Compound, Space group, Case, Functional, Remark, Surface formation energy [J m-2]
IrCo(10-11) slab, R-3m, film thickness 4.5 Å, DFT-PBEsol, -, 2.83
RhGaO4(110) slab, I41md, film thickness 11.2 Å, OFR2, doubtful: it includes the strain energy of another functional's geometry, 1.47
YCuAs2(100) slab, I4/mmm, film thickness 5.8 Å, GAM, doubtful: it includes the strain energy of another functional's geometry, 0.98
EuPtGe(001) slab, P213, film thickness 12.9 Å, MACE-MPA-0 (machine-learned potential), -, 0.94